Cs2GeClBr3 (space group Immm, no. 71), -3% biaxial strain in the (001) plane, other dimensions held by vdW-DF-C09 -> theoretical band gap 1.16 eV
Al2MoTi3 (space group P4/mmm, no. 123), at 4 GPa by HSE -> theoretical band gap 0.00 eV